Simulation summary

r2SCAN gives CoPt$_4$ (space group No. 166) a bulk modulus of 252 GPa.
PBEsol gives Zr$_6$C$_3$N (space group No. 5) a bulk modulus of 174 GPa.
PBEsol gives Ba3Ru2O7 (space group I4/mmm) (remark: doubtful) a bulk modulus of 119 GPa.
CAM-B3LYP gives CsI$_2$ (space group No. 12) a bulk modulus of 6 GPa.
PET-OMat-S+D3(BJ) (machine-learned potential) predicts that Ca4NiO6 (space group R-3c) has a bulk modulus of 118 GPa.
PBEsol predicts that MnFeGe (space group No. 62) has a bulk modulus of 171 GPa.
PBEsol predicts that RuIr4 (space group R-3m) has a bulk modulus of 381 GPa.
PET-OMat-S (machine-learned potential) predicts that Sc2MnFeCGe2 (space group Cm) has a bulk modulus of 125 GPa.
PET-OMAD-S (machine-learned potential) gives ScZrSnC (space group P-6m2) a bulk modulus of 104 GPa.
PET-OMat-S (machine-learned potential) gives Cd5Sn3S8 (space group Pmm2) a bulk modulus of 60 GPa.
SevenNet-0 (machine-learned potential) predicts that La2Ni3PtSi2Ge2 (space group I212121) has a bulk modulus of 119 GPa.
MACE-MPA-0 (machine-learned potential) predicts that TaMo2Si4 (space group Amm2) has a bulk modulus of 271 GPa.
EAM (force field) gives Pd$_2$Au$_5$Ag$_2$ (space group No. 12) a bulk modulus of 161 GPa.
PET-OMat-S (machine-learned potential) predicts that Ta$_4$Co$_3$IrGe$_4$ (space group No. 6) has a bulk modulus of 214 GPa.
PBEsol gives SrZn$_4$Ge$_3$ (space group No. 123) a bulk modulus of 67 GPa.
PBEsol predicts that Sr$_2$Au$_2$PAs (space group No. 187) has a bulk modulus of 68 GPa.
PBEsol predicts that YRuRhSn (space group No. 216) has a bulk modulus of 162 GPa.
MACE-MPA-0 (machine-learned potential) gives Mg$_2$La$_2$BiSbO (space group No. 63) a bulk modulus of 57 GPa.
r2SCAN predicts that AgPb$_2$ClBr$_4$ (space group No. 12) has a bulk modulus of 33 GPa.
r2SCAN predicts that LiRhS$_2$ (space group No. 164) has a bulk modulus of 76 GPa.
PBEsol predicts that Au3In3BiSb2 (space group P3m1) has a bulk modulus of 76 GPa.
PBEsol gives SrAgAuSnS4 (space group C2) a bulk modulus of 36 GPa.
MACE-MPA-0 (machine-learned potential) gives Ba$_2$SrAg$_{12}$ (space group No. 69) a bulk modulus of 41 GPa.
r2SCAN gives CuAsO$_2$ (space group No. 5) a bulk modulus of 46 GPa.